{"formula": "Si vacancy with added 4 H near the interface of SiO2 on Si(001) (model 3)", "case": "Si side of interface 1, d = 3.4 Å", "xc": "DFT-HSE06", "remark": "one site in one model; a nearby site is lower; a lower state of another sort isn't counted; includes a wider rearrangement of the stack; not checked against measurements", "passivation energy gain relative to 4 free H atoms (positive = bound), for charge 0 both with and without the added atoms [eV]": 11.82, "binding energy (positive if bound) relative to 4 free H atoms (Fermi level at the VBM of Si) [eV]": 11.82, "binding energy (positive if bound) relative to 4 free H atoms (Fermi level at mid-gap of Si) [eV]": 11.82}
{"formula": "a Si vacancy with added 4 H near the interface of nitrided SiO2 on 4H-SiC(11-20)", "case": "2.2 Å into the 4H-SiC from interface 1", "xc": "HISS", "remark": "one site in one model; the defect moves or rebonds away from this site; not checked against measurements", "passivation energy gain relative to 4 free H atoms (positive = bound), for charge +2 both with and without the added atoms [eV]": 12.93, "binding energy (positive if bound) relative to 4 free H atoms (Fermi level at the VBM of 4H-SiC) [eV]": 13.12}